First-principles data

1. low-density a-InGaZnO₄ model with ρ = 5.53 g·cm⁻³, O atom (neighbours Ga at 1.81 Å (which has 4 O), Ga at 1.86 Å (3 O), In at 2.14 Å (6 O); 3.06 Å from the defect) at an O vacancy (charge 0; the missing O was bonded to 1 Ga and 2 Zn; nearest metals Ga at 1.4 Å, Zn at 1.8 Å, Ga at 2.9 Å, Zn at 3.1 Å and Ga at 3.8 Å): LAK with a full core hole on r2SCAN geometries (remark: such values missed their lab check; a learned potential made the glass) change in oxygen K-edge X-ray absorption onset energy from that of the same atom without the defect -0.24 eV, O K-edge XANES centroid shift (same atom, with defect minus without) 0.03 eV
2. amorphous gallium-zinc oxide (1:1 Ga:Zn), O atom (neighbours Ga at 1.85 Å (which has 4 O), Ga at 1.91 Å (4 O), Zn at 2.11 Å (4 O); 1.55 Å from the defect) at an O vacancy (charge +2; the missing O was bonded to 2 Ga and 2 Zn; nearest metals Ga at 1.8 Å, Ga at 2.0 Å, Zn at 2.1 Å, Zn at 2.6 Å and Zn at 3.4 Å): LAK with a full core hole on r2SCAN geometries (remark: such values missed their lab check; a learned potential made the glass) change in oxygen K-edge X-ray absorption onset energy from that of the same atom without the defect 0.22 eV, O K-edge XANES centroid shift (same atom, with defect minus without) -0.37 eV